Computed values

With HSE, we obtain for CsRbTiS3 in C2/m a theoretical electronic band gap of 2.54 eV.
With r²SCAN, we obtain for Fe4RuIr5 in P4/mmm a ΔE_f of -0.14 eV atom⁻¹.